Simulation summary

Be4Zn2Se5Te [P3m1] | PET-OMat-S (machine-learned potential) | atomic volume: 20.3 Å3/atom
tetragonal TiIr [P4/mmm], uniaxial strain ∥ [110]: -1.6% | PBEsol+DMFT | theoretical Eg: 0.00 eV [measured: unstrained TiIr (phase not stated): band gap = 0 eV (a metal, no gap)]